Calculations on CuO (space group P42/mmc) with rev-vdW-DF2 yield a N(E) within ~0.2 eV of EF of 0.546 states/eV per atom and a Fermi velocity averaged over the Fermi surface of 3.016 10⁵ m/s.

Calculations on a (110) slab of AlCu2Co2 (space group Imm2) (film thickness 8.3 Å) with rVV10 yield a N(E) within ~0.2 eV of EF of 0.747 states/eV per atom, a spin polarization near the Fermi level of -47.34 % and a highest spin moment of any atom of 1.554 μB.

With r2SCAN, we obtain for a (010) slab of MoWTaP3 (space group Amm2) (film thickness 9.7 Å) a N(E) within ~0.2 eV of EF of 0.609 states/eV per atom.

With optB86b-vdW, we obtain for LaNiBP (space group P4/nmm) a N(E) within ~0.2 eV of EF of 0.335 states/eV per atom.